DFT results

| formula | space group | system | theory | remark | result |
|---|---|---|---|---|---|
| amorphous multicomponent oxide with In, Ga and Zn cations in a mole ratio of 3:1:2 | - | In atom (bonded to 5 O; 3.68 Å from the defect) at an O vacancy (charge +2; the missing O was bonded to 1 In and 2 Zn; nearest metals Zn at 2.2 Å, In at 2.6 Å, Zn at 2.9 Å, Zn at 3.2 Å and In at 3.2 Å) | HSE06 on r²SCAN geometries | such values missed their lab check, which had only other elements; a learned potential made the glass | ¹¹⁵In quadrupolar coupling constant C_Q 352 MHz |
| pristine Ru(0001) | - | reaction Ta(NtBu)(NMe2)3 → Ta(NtBu)(NMe2)2* + NMe2* (Ta(NtBu)(NMe2)3 = (tert-butylimido)tris(dimethylamido)tantalum) at a full inhibitor layer of (dimethylamino)trimethylsilane (bound by SiMe3(NMe2) → SiC5H14N* + ½ H2; 1.9 per nm²), less one molecule per cell,, in-plane cell area 1.57 nm², pressure of the gas 10 Pa | transition-state theory on r²SCAN+rVV10 | not checked against measurements; an unconfirmed saddle; the product can fall back, so it assumes a further step that takes 1 s; with estimated vibrations | log10 of the net rate per site in s⁻¹ at 150 °C, for this reaction in the absence of competing ones -1.1; log10 of the net rate per site in s⁻¹ at 250 °C, for this reaction in the absence of competing ones -0.8; log10 of the net rate per site in s⁻¹ at 350 °C, for this reaction in the absence of competing ones -0.6 |
| Si in place of Al at the 180° domain wall on (21-30) in wurtzite AlN | - | an IDB* with a kink every 2½ cells, whose step moves those kinks, at -2% biaxial strain across the polar axis, charge +1, one defect per 81 Å² of wall | r²SCAN+rVV10 | not checked against measurements; uncorrected for its images' field, which can attract the wall | trapping energy of the defect at the domain wall, positive if attractive 0.105 eV; defect energy offset between the two domains, magnitude 0.000 eV |
| pristine Mo(110) | - | reaction SiMe3Cl → SiC3H9* + Cl* (SiMe3Cl = chlorotrimethylsilane), in-plane cell area 1.12 nm², pressure of the gas 10 Pa | transition-state theory on optB88-vdW//r²SCAN+rVV10 | r2SCAN+rVV10 missed its lab check on sticking probabilities; with estimated vibrations | log10 of the forward rate constant from the adsorbed state (s⁻¹) at 250 °C 8.0 |
| ordered Hf0.5Zr0.5O2 | Pc, #7 | lanthanum atom occupying a zirconium lattice site, polar orthorhombic phase, Hf and Zr in alternate (001) planes, charge +2, spin 3/2, about C1 symmetry, nucleus: Zr with 7 O at 2.01 to 2.26 Å, 2.2 Å from the atom with the most spin | hybrid DFT (HSE06) | a lower, rearranged state exists; the ground state is unsure; the defect's images may have set the spin's place; the isotropic part is numerically unsure by about 3 MHz; the isotropic part lacks core polarization | zirconium-91 principal hyperfine coupling (smallest in magnitude) 5.88 MHz; ⁹¹Zr hyperfine interaction tensor eigenvalue of second-largest magnitude 6.29 MHz; largest-magnitude principal value of the ⁹¹Zr hyperfine tensor 6.88 MHz |
| diamond cubic Si | Fd-3m | interstitial Cu, charge +1 | HSE06 (partly with r²SCAN force constants) + T-matrix | not checked against measurements | frequency of resonant phonon scattering 2.1 THz |
| β-Si3N4(0001) with 6.0 OH/nm² and 6.0 NH/nm² | - | reaction C3H9Si* + H2O → C3H10OSi + H* at a full inhibitor layer of (dimethylamino)trimethylsilane (bound by SiMe3(NMe2) + H* → SiC3H9* + C2H7N; 2.0 per nm²), in-plane cell area 1.50 nm², pressure of the gas 10 Pa | transition-state theory on ωB97M-V//r²SCAN+rVV10 | r2SCAN+rVV10 missed its lab check on layers' densities and losses; the slab has a lower form | Arrhenius activation energy of the reaction from the adsorbed state at 250 °C 1.53 eV; log10 of the forward rate constant from the adsorbed state (s⁻¹) at 250 °C -3.0; decadic logarithm of the reverse reaction rate constant, k in s⁻¹, at 250 °C -1.3; Arrhenius desorption energy E_des of the gaseous product, T = 250 °C 0.74 eV; decadic logarithm of the rate constant for release of the gaseous product from the surface in s⁻¹ at 250 °C 10.2; decadic logarithm of the reaction probability per incident molecule at 250 °C -16.0 |
| WF6 adsorbed at the fluorinated (10-10) face of wurtzite ZnO, 11.9 F per square nanometre | - | molecular adsorbate, areal density 0.75 nm⁻² | RPBE-D3//r²SCAN+rVV10 | not checked against measurements; the surface is metastable, as it has a lower form; at best metastable, as a reacted form is lower in r2SCAN+rVV10; a bond of the surface opens | adsorption energy, defined as E(adsorbate/surface) − E(surface) − E(free adsorbate) 0.64 eV |